cubic KTaO₃, sheared by +1.8% between the [001] and [110] axes
functional: BLYP
energy relative to the unstrained cell: 1.297 meV/atom
shear stress: 1.783 GPa